We ran r2SCAN+rVV10 on r2SCAN geometries on cleavage through a sheet of Al on Cu sites in the (111) plane of Cu in Fm-3m (18.09 Al per nm² or 1 per primitive cell of the plane, neutral cell, cut between atomic planes 2.06 Å apart) (remark: not checked against measurements) and found that its relaxed work of separation (both faces together) is 3.01 J/m². When cleavage fracture on (001) planes in P in Cmce (black-phosphorus-type structure, axes a < c < b, with a stepped cut in a cell of 3.30 × 10.68 Å) is calculated with r2SCAN+rVV10 (remark: not checked against measurements), the relaxed work of separation (both faces together, for the lowest structure found in r2SCAN+rVV10) is 0.983 J/m². When cleavage through a sheet of Cu on Mo sites in the (100) plane of Mo in Im-3m (2.52 Cu per nm² or 1 per 4 primitive cells of the plane, neutral cell, cut between atomic planes 1.58 Å apart) is calculated with DFT-r2SCAN (remark: not checked against measurements; r2SCAN probably overstates the clean faces' magnetism), the relaxed work of separation (both faces together) is 6.02 J/m². We ran PBEsol on rescaled r2SCAN geometries on cleavage on the (10-11) plane of Bi in R-3m (A7 structure, cut between atomic planes 2.01 Å apart) (remark: not checked against measurements; may depend on the slab's thickness) and found that its relaxed work of separation (both faces together, in the 1×1 cell) is 0.868 J/m². We ran HSE06 on r2SCAN geometries on cleavage fracture on (100) planes in cadmium telluride CdTe in F-43m (with a stepped cut in a cell of 6.55 × 6.55 Å) (remark: not checked against measurements; the clean faces are a reconstruction, which may need heat to form; may depend on the slab's thickness) and found that its relaxed work of separation (both faces together, for the lowest structure found in r2SCAN) is 0.651 J/m². We ran DFT-r2SCAN on cleavage fracture on (100) planes in nickel silicide NiSi2 in Fm-3m (fluorite-type structure, cut between atomic planes 1.35 Å apart, with Si outermost on one side and Ni on the other) (remark: not checked against measurements) and found that its relaxed work of separation (both faces together, in the 1×1 cell) is 3.50 J/m², its rigid work of separation (both faces together, unrelaxed) is 3.94 J/m², its peak traction (in rigid separation) is 26.6 GPa, its opening at the peak traction is 0.53 Å and its rigid work of separation per broken bond is 0.59 eV. When cleavage fracture on (10-11) planes in Mg in P6_3/mmc (cut between atomic planes 2.02 Å apart) is calculated with PBEsol on rescaled r2SCAN geometries (remark: not checked against measurements), the relaxed work of separation (both faces together, in the 1×1 cell) is 1.432 J/m², the rigid work of separation (both faces together, unrelaxed) is 1.438 J/m² and the peak traction (in rigid separation, estimated at r2SCAN's peak opening) is 7.63 GPa. We ran HSE06 on r2SCAN geometries on cleavage fracture on (001) planes in Bi2O2Se in I4/mmm (anti-ThCr2Si2-type structure, a cut that shares one atomic plane's atoms between the two sides, with O outermost on both sides) (remark: not checked against measurements; the clean faces are a reconstruction, which may need heat to form; may depend on the slab's thickness) and found that its relaxed work of separation (both faces together, in the 1×1 cell) is 2.21 J/m². When cleavage fracture on (111) planes in gallium phosphide GaP in F-43m (with a stepped cut in a cell of 7.71 × 7.71 Å at 60°) is calculated with DFT-r2SCAN (remark: not checked against measurements; may depend on the slab's thickness), the relaxed work of separation (both faces together, for the lowest structure found in r2SCAN) is 2.32 J/m². We ran DFT-r2SCAN on cleavage fracture on (100) planes in cadmium selenide CdSe in F-43m (with a stepped cut in a cell of 6.13 × 6.13 Å) (remark: not checked against measurements; may depend on the slab's thickness) and found that its relaxed work of separation (both faces together, for the lowest structure found in r2SCAN) is 0.939 J/m². We ran RPBE on rescaled r2SCAN geometries on cleavage fracture on (10-10) planes in Pd2Al3 intermetallic in P-3m1 (D513 structure, cut between atomic planes 1.22 Å apart, with Al outermost on one side and Pd and Al on the other, reconstructed in a cell of 5.16 × 8.43 Å) (remark: not checked against measurements) and found that its relaxed work of separation (both faces together, for the lowest structure found in r2SCAN) is 2.39 J/m². We ran DFT-r2SCAN on cleavage fracture on (001) planes in rhodium silicide Rh2Si in Pnma (Co2Si-type structure, axes b < a < c, cut between atomic planes 0.80 Å apart, with Rh outermost on both sides) (remark: not checked against measurements; r2SCAN probably overstates the clean faces' magnetism) and found that its relaxed work of separation (both faces together, in the 1×1 cell) is 4.51 J/m², its rigid work of separation (both faces together, unrelaxed) is 4.76 J/m², its peak traction (in rigid separation) is 29.0 GPa, its opening at the peak traction is 0.52 Å and its rigid work of separation per broken bond is 0.45 eV.